Calculated properties

formula  space group  case  theory  remark  result
ludlockite Fe4PbAs10O22  -  +1% biaxial strain parallel to (001), zero out-of-plane strain  HISS  not the ground state  calculated VBM–CBM gap 3.16 eV
orthorhombic Al5Co6Si  #65  -  hybrid DFT (HSE06)  -  total magnetic moment per atom 0.28 μB/atom
monoclinic BiNa2SbO4  #5  -  DFT-PBEsol  doubtful  average high-frequency dielectric constant 5.143; static refractive index n(0) averaged over directions 2.268
CoRuNi2  Pm  -  DFT (r2SCAN)  doubtful: it includes the strain energy of another functional's geometry  energy difference ΔE with respect to the Pmm2 ordered configuration 3.363 meV atom⁻¹